Simulation summary

CH3CHCHC(CH3)O(a) → CH3CCHC(CH3)O(a) + H(a) on RhAl(110)-Al/Rh was studied in harmonic transition-state theory on r²SCAN+rVV10//rev-vdW-DF2 (remark: the same calculation in rev-vdW-DF2 missed its lab check on barriers), where its log₁₀ of the forward rate constant kf (s⁻¹) at 200 °C equals 6.5, its log₁₀ of the forward rate constant kf (s⁻¹) at 300 °C equals 7.7, its log₁₀ of the forward rate constant kf (s⁻¹) at 400 °C equals 8.6, its log10 of the site-normalized backward rate constant in s⁻¹ at unit coverages, 300 °C equals 7.6 and its base-10 logarithm of the reactive sticking coefficient at 300 °C equals 0.0.
splitting of chemisorbed CNH2 into adsorbed NH2 and adsorbed C on C54-TiSi2(111) terminated by Si was studied in harmonic transition-state theory on rev-vdW-DF2 (remark: this method missed its lab check on barriers), where its log₁₀ of the forward rate constant kf (s⁻¹) at 200 °C equals 7.9, its log₁₀ of the forward rate constant kf (s⁻¹) at 300 °C equals 8.8 and its log₁₀ of the forward rate constant kf (s⁻¹) at 400 °C equals 9.5.
Within harmonic transition-state theory on rev-vdW-DF2, the reaction MoH2Cp2* + H* → MoH2(Cp)* + CpH* on Mo(110) precovered with 4.6 H per nm² (in-plane cell area 1.75 nm²) (remark: this method missed its lab check on clean surfaces' barriers; the barrier may be too low, as DFT didn't follow the whole path; DFT didn't follow the whole path; may be too fast, as any rise to the separated fragments isn't counted) is found to have a log10 of the forward rate constant in s⁻¹ at 200 °C, per site at unit coverages of -0.1, a log10 of the forward rate constant in s⁻¹ at 300 °C, per site at unit coverages of 2.2 and a log10 of the forward rate constant in s⁻¹ at 400 °C, per site at unit coverages of 3.8.
the surface reaction cyclo[C(CH2CH3)(SiI2)CHCHCHCH]* → cyclo[C(CH2CH3)(SiI)CHCHCHCH]* + I* on a δ-Ni2Si(100) surface terminated by Ni (axes chosen so that b < a < c) was studied in harmonic transition-state theory on optB88-vdW//rev-vdW-DF2 (remark: the same calculation in rev-vdW-DF2 missed its lab check on barriers), where its log₁₀ of the forward rate constant kf (s⁻¹) at 200 °C equals 10.4, its log₁₀ of the forward rate constant kf (s⁻¹) at 300 °C equals 10.7, its log₁₀ of the forward rate constant kf (s⁻¹) at 400 °C equals 10.9 and its log10 of the site-normalized backward rate constant in s⁻¹ at unit coverages, 300 °C equals 6.6.
Within harmonic transition-state theory on r²SCAN+rVV10//rev-vdW-DF2, the surface reaction CH3C(C)C(C)CH_ads → CH2C(C)C(C)CH_ads + H_ads on single-crystal Ru(10-11) (remark: the same calculation in rev-vdW-DF2 missed its lab check on barriers) is found to have a log₁₀ of the forward rate constant kf (s⁻¹) at 200 °C of 8.2, a log₁₀ of the forward rate constant kf (s⁻¹) at 300 °C of 8.9, a log₁₀ of the forward rate constant kf (s⁻¹) at 400 °C of 9.5 and a log10 of the site-normalized backward rate constant in s⁻¹ at unit coverages, 300 °C of 5.6.
the surface reaction CH3CHC(O)CCHCHC_ads → CH3CC(O)CCHCHC_ads + H_ads on single-crystal Ir(111) was studied in harmonic transition-state theory on rev-vdW-DF2 (remark: this method missed its lab check on barriers), where its log₁₀ of the forward rate constant kf (s⁻¹) at 200 °C equals 9.3, its log₁₀ of the forward rate constant kf (s⁻¹) at 300 °C equals 10.1, its log₁₀ of the forward rate constant kf (s⁻¹) at 400 °C equals 10.6 and its log10 of the site-normalized backward rate constant in s⁻¹ at unit coverages, 300 °C equals 7.8.
Within harmonic transition-state theory on optB88-vdW//rev-vdW-DF2, the surface reaction CH2CH2OH_ads → CH2CHOH_ads + H_ads on single-crystal Ni(111) (remark: the same calculation in rev-vdW-DF2 missed its lab check on barriers) is found to have a log₁₀ of the forward rate constant kf (s⁻¹) at 200 °C of 8.4, a log₁₀ of the forward rate constant kf (s⁻¹) at 300 °C of 9.2, a log₁₀ of the forward rate constant kf (s⁻¹) at 400 °C of 9.8 and a log10 of the site-normalized backward rate constant in s⁻¹ at unit coverages, 300 °C of 6.1.
Within harmonic transition-state theory on RPBE//rev-vdW-DF2, Br atom transfer from adsorbed SiBrCH3 to the Si-terminated (112) surface of tetragonal MoSi2, leaving SiCH3* is found to have a log₁₀ of the forward rate constant kf (s⁻¹) at 200 °C of 10.1, a log₁₀ of the forward rate constant kf (s⁻¹) at 300 °C of 10.5 and a log₁₀ of the forward rate constant kf (s⁻¹) at 400 °C of 10.8.
Ti(NH2)Cl3(a) → Ti(NH)Cl3(a) + H(a) on TiN(100)-N/Ti was studied in harmonic transition-state theory on r²SCAN+rVV10//rev-vdW-DF2 (remark: the same calculation in rev-vdW-DF2 missed its lab check on barriers), where its log₁₀ of the forward rate constant kf (s⁻¹) at 200 °C equals -0.8, its log₁₀ of the forward rate constant kf (s⁻¹) at 300 °C equals 1.6, its log₁₀ of the forward rate constant kf (s⁻¹) at 400 °C equals 3.3 and its log10 of the site-normalized backward rate constant in s⁻¹ at unit coverages, 300 °C equals 6.2.
Within harmonic transition-state theory on RPBE//rev-vdW-DF2, the formation of Mo(NH2)* and OH* from Mo(NH2)(OH)* on the Mo/N-terminated (001) facet of β-phase Mo2N (remark: the program warned about an electronic state) is found to have a log₁₀ of the forward rate constant kf (s⁻¹) at 200 °C of -3.7, a log₁₀ of the forward rate constant kf (s⁻¹) at 300 °C of -0.8, a log₁₀ of the forward rate constant kf (s⁻¹) at 400 °C of 1.3 and a log10 of the site-normalized backward rate constant in s⁻¹ at unit coverages, 300 °C of 9.5.
Within harmonic transition-state theory on optB88-vdW//rev-vdW-DF2, breakdown of CH3C(CH)N already adsorbed on tungsten (110) into CH3CN* and CH* (remark: the same calculation in rev-vdW-DF2 missed its lab check on barriers) is found to have a log₁₀ of the forward rate constant kf (s⁻¹) at 200 °C of 6.1, a log₁₀ of the forward rate constant kf (s⁻¹) at 300 °C of 7.3, a log₁₀ of the forward rate constant kf (s⁻¹) at 400 °C of 8.2 and a log10 of the site-normalized backward rate constant in s⁻¹ at unit coverages, 300 °C of -1.2.
the reaction CH2OH* → HCHO* + H* on Rh(211) was studied in harmonic transition-state theory on optB88-vdW//rev-vdW-DF2 (remark: the same calculation in rev-vdW-DF2 missed its lab check on barriers), where its log₁₀ of the forward rate constant kf (s⁻¹) at 200 °C equals 8.2, its log₁₀ of the forward rate constant kf (s⁻¹) at 300 °C equals 9.0, its log₁₀ of the forward rate constant kf (s⁻¹) at 400 °C equals 9.6 and its log10 of the site-normalized backward rate constant in s⁻¹ at unit coverages, 300 °C equals 5.4.